- adsorbate-free W(110) against non-crystalline Si₃N₄ with 4.3 NH₂ and 4.3 NH per square nanometre, initial uptake of tetrakis(dimethylamido)hafnium after the inhibitor 1,3-dimethylimidazol-2-ylidene (100 Pa; a layer with a one-molecule gap in each cell wherever it stays), at 10 Pa precursor: transition-state theory on r2SCAN+rVV10 (no better than guessing on published processes) (remark: this method missed its lab check on sticking probabilities; first steps on ideal surfaces, not a film's selectivity; one patch of a glass that a learned potential made; the slab has a lower form; this approach missed its lab check on selectivity; uptake on W(110) is rough) log10[uptake rate on W(110) / uptake rate on Si₃N₄] at 150 °C -4.6, log10[uptake rate on W(110) / uptake rate on Si₃N₄] at 250 °C -4.1, log10[uptake rate on W(110) / uptake rate on Si₃N₄] at 350 °C -3.5